Computed values

When Ru$_{7}$Al in Fm$\bar{3}$m, #225 is calculated with DFT-PBEsol, the lowest ω$_{opt}$(Γ) (< 0 if imaginary) is 66.25 cm-1.